Computed values

Compound; Symmetry; Case; Functional; Remark; Result
Rb2CaF4; I4/mmm; -; r2SCAN; -; volume per atom 19.6 Å3/atom
LiNi3O6; R3; -; r²SCAN+U; -; "mass density 5.33 g/cm^3; energy relative to the most stable decomposition products 112 meV per atom; Fermi-level density of states 0.26 per eV per atom"
Hg4OF2; Cc; -; r²SCAN+rVV10; -; "mass density 10.08 g/cm^3; E_coh per atom 1.98 eV atom⁻¹"
C15 CaNi2; Fd-3m; -; r2SCAN; -; volume per atom 15.0 Å3/atom
cubic KOsO3; -; -; r²SCAN linear response, Monte Carlo; -; T_N (linear response) 789 K
eulytine (bismuth orthosilicate); -; -; r2SCAN; -; magnetization M 0.00 Bohr magnetons per atom
Ba3Lu2O5Cl2; I4/mmm; -; r2SCAN; -; E_f -3.35 eV atom⁻¹
Li2BaW2O8; P321; -; an optimally tuned hybrid (PBE-based); -; "optimally tuned short-range exact-exchange fraction 30.7 %; ⟨r²⟩ − ⟨r⟩² of the Wannier function used for tuning 3.17 Å²"
antifluorite Rh2As; -; -; r2SCAN; -; volume per atom 15.4 Å3/atom
LiSb3O8; P2; -; LDA; -; mass density 6.37 g/cm^3
Mg2Cd3S5; I-4m2; -; r²SCAN+rVV10; -; volume per atom 23.9 Å3/atom
NaNi2GeO6; C2/m; compare: mixture; PBEsol; -; "V0 (PBEsol) 11.84 Å3/atom; E_f (PBEsol) -1.283 eV atom⁻¹; PBEsol max. site moment 0.35 Bohr magnetons"
YZrNS2; Fddd; -; r2SCAN; -; "mass density 4.15 g/cm^3; E_coh per atom 6.11 eV atom⁻¹"
U3Cu4Ge4; Immm; -; the free ion's multiplets; -; free-ion μ_eff of the f ion at 300 K 3.7 Bohr magnetons
SrCuCrF7; Imma; -; a study of an altermagnet's splitting in HSE06 (with r²SCAN's k-mesh correction); from a coarse k-mesh; mean AM spin splitting at the HSE06 level 0.079 eV
magnesium bromate; P21/c; -; HSE06; -; calculated min. direct gap 6.22 eV